Formula	Symmetry	Method	Result
Zr4CuInC2	P-6m2	r²SCAN	reflection dip wavelength λ_dip 570 nm; reflectance at the dip minimum 38 %
CaAu2Sn	Fm-3m	r²SCAN	n(Au 5d) per atom summed over filled states 9.8; gold 5d band centre (filled states only, Fermi level at zero) -4.59 eV; n(Sn 5s) per atom summed over filled states 1.7; tin 5s band centre (filled states only, Fermi level at zero) -7.22 eV; n(Sn 5p) per atom summed over filled states 3.2; tin 5p band centre (filled states only, Fermi level at zero) -3.17 eV